According to PBEsol+DMFT, LaTiSiGe2 (I-4m2) has a maximum PM-phase persistent d-shell moment of 0.116 Bohr magnetons, a max. instantaneous d moment of 1.638 Bohr magnetons and a mass enhancement m*/m of 1.077.

According to PBEsol+DMFT, orthorhombic Fe$_{2}$Ni (No. 65) has a maximum PM-phase persistent d-shell moment of 1.723 Bohr magnetons and a max. instantaneous d moment of 2.337 Bohr magnetons.

According to PBEsol+DMFT, orthorhombic Rh$_{3}$Zn (No. 47) has a maximum PM-phase persistent d-shell moment of 0.152 Bohr magnetons, a max. instantaneous d moment of 1.286 Bohr magnetons and a mass enhancement m*/m of 1.245.

According to PBEsol+DMFT, tetragonal C$_{4}$MoNbTi$_{2}$ (No. 99) has a maximum PM-phase persistent d-shell moment of 0.128 Bohr magnetons, a max. instantaneous d moment of 1.730 Bohr magnetons and a mass enhancement m*/m of 1.083.

At the PBEsol+DMFT level, monoclinic HfMoS$_{8}$Sn$_{2}$ (No. 12) (under biaxial strain of +0.75% in the (010) plane) shows a maximum PM-phase persistent d-shell moment of 1.212 Bohr magnetons and a max. instantaneous d moment of 2.057 Bohr magnetons.

According to PBEsol+DMFT, Ba2ScRuO6 (Fm-3m) (remark: not the ground state) has a maximum PM-phase persistent d-shell moment of 2.310 Bohr magnetons and a max. instantaneous d moment of 2.634 Bohr magnetons.

At the PBEsol+DMFT level, Mn2CoSn (F-43m) (+2.4% uniaxial strain along [111], other dimensions held) shows a maximum PM-phase persistent d-shell moment of 3.615 Bohr magnetons and a max. instantaneous d moment of 3.754 Bohr magnetons.

At the PBEsol+DMFT level, cubic AgMg$_{2}$Ni (No. 225) shows a maximum PM-phase persistent d-shell moment of 0.067 Bohr magnetons, a max. instantaneous d moment of 0.856 Bohr magnetons and a mass enhancement m*/m of 1.170.